Calculations on CdCaPH (R-3m, No. 166) with HSE06 hybrid DFT yield a formation energy of -0.7 eV per atom. With PBEsol+D3(BJ), we obtain for NaLiTe (P4/nmm) a formation energy of -1.0 eV per atom. Calculations on CdMgLi2 (Fm-3m, No. 225) with vdW-DF-cx yield a formation energy of -0.2 eV per atom. Calculations on Al2Ga3InAs6 (P3m1, No. 156) with r2SCAN+D4 (remark: doubtful: it includes the strain energy of another functional's geometry) yield a formation energy of -0.5 eV per atom. With DFT (PBEsol), we obtain for Y2VSbO8 (I-4m2) a formation energy of -2.7 eV per atom. With PET-MAD-S 1.6 (machine-learned potential), we obtain for Zr3VN2 (Amm2) a formation energy of -1.2 eV per atom. With DFT (PBEsol), we obtain for ZnRbAs (P-6m2, No. 187) a formation energy of -0.4 eV per atom. Calculations on cubic spinel cadmium indate with DFT-LDA (remark: doubtful: it includes the strain energy of another functional's geometry) yield a formation energy of -1.7 eV per atom. With HSE06 hybrid DFT, we obtain for Ru2BaGeAs (I4mm, No. 107) a formation energy of -0.7 eV per atom. With DFT (PBEsol), we obtain for InSrBa2 (P4mm, No. 99) a formation energy of -0.2 eV per atom. Calculations on NaYSTe (Cmmm, No. 65) with MACE-MPA-0 (machine-learned potential) yield a formation energy of -1.5 eV per atom. With r2SCAN meta-GGA, we obtain for BaRh3B2 (P6/mmm) a formation energy of -0.5 eV per atom. With DFT-LDA, we obtain for CuZrGe (P-62m, No. 189) (remark: doubtful: it includes the strain energy of another functional's geometry) a formation energy of -0.6 eV per atom. Calculations on Ga2AgLiSe4 (I-4, No. 82) with N12 yield a formation energy of -0.6 eV per atom. With HSE06 hybrid DFT, we obtain for SnGe3Se2Te2 (R3m, No. 160) (remark: doubtful: it includes the strain energy of another functional's geometry) a formation energy of -0.2 eV per atom. With DFT (PBEsol), we obtain for Li6Au2IBr3 (C2) a formation energy of -1.1 eV per atom. Calculations on MnMg4Se2Te3 (Imm2, No. 44) with HSE06 hybrid DFT (remark: not the ground state) yield a formation energy of -1.1 eV per atom. With DFT (PBEsol), we obtain for NbTi2HfN4 (Pmm2, No. 25) a formation energy of -1.7 eV per atom. With SCAN+rVV10, we obtain for Sn2Ca4Te7Se (Pm, No. 6) (remark: doubtful: it includes the strain energy of another functional's geometry) a formation energy of -1.0 eV per atom. With DFT (PBEsol), we obtain for Cu3V (Pm-3m, No. 221) a formation energy of 0.3 eV per atom. Calculations on Ga3P2As (P-4m2, No. 115) with PET-OMat-S (machine-learned potential) yield a formation energy of -0.4 eV per atom. With HSE06 hybrid DFT, we obtain for Mo3ZrTi4C4 (R3m, No. 160) a formation energy of -0.5 eV per atom. With r2SCAN meta-GGA, we obtain for Zn3MgSi4As8 (P1, No. 1) a formation energy of -0.3 eV per atom. Calculations on AlIn2Sc3N6 (Amm2, No. 38) with SevenNet-l3i5 (machine-learned potential) yield a formation energy of -1.0 eV per atom. With r2SCAN meta-GGA, we obtain for Sc2O (P63mc, No. 186) a formation energy of -2.1 eV per atom. Calculations on AlGaTe5 (I-4) with rSCAN yield a formation energy of -0.4 eV per atom. With MS2, we obtain for Al9MoNb2 (Fmmm, No. 69) (remark: doubtful: it includes the strain energy of another functional's geometry) a formation energy of -0.4 eV per atom. Calculations on Hg2Cd3SSe4 (Imm2) with optB86b-vdW (remark: doubtful: it includes the strain energy of another functional's geometry) yield a formation energy of -0.4 eV per atom. With HSE06 hybrid DFT, we obtain for SnMn2CdO6 (R3, No. 146) a formation energy of -1.6 eV per atom. Calculations on HfCu2S3 (P21/m, No. 11) with r2SCAN meta-GGA yield a formation energy of -1.0 eV per atom. Calculations on Sc3RhS6 (R-3, No. 148) with WC yield a formation energy of -1.6 eV per atom. With DFT (PBEsol), we obtain for Zn2CaSi2 (P63/mmc, No. 194) a formation energy of -0.1 eV per atom.